{"formula": "amorphous InGa3Zn2O8 capped with amorphous Al2O3", "case": "O vacancy with added NH (charge 0; 0.6 Å into the amorphous Al2O3 from the interface; nearest its centre are H at 0.5 Å, N at 0.5 Å and Al at 2.0 Å) in a stack", "xc": "PBEsol on HSE06 geometries", "remark": "atoms' shifts narrowly missed their lab check; one small model of the interface; includes a wider rearrangement of the stack", "initial-state Ga 2p binding-energy shift caused by the defect (one atom 3.1 Å from the defect's centre) [eV]": -0.14, "initial-state O 1s binding-energy shift caused by the defect (one atom 3.2 Å from the defect's centre, the lower in value of 2 sorts there) [eV]": -0.25, "initial-state O 1s binding-energy shift caused by the defect (one atom 3.2 Å from the defect's centre, the higher in value of 2 sorts there) [eV]": 0.08, "initial-state O 1s binding-energy shift caused by the defect (one atom 3.3 Å from the defect's centre) [eV]": 0.57, "initial-state O 1s binding-energy shift caused by the defect (one atom 3.4 Å from the defect's centre) [eV]": 0.43}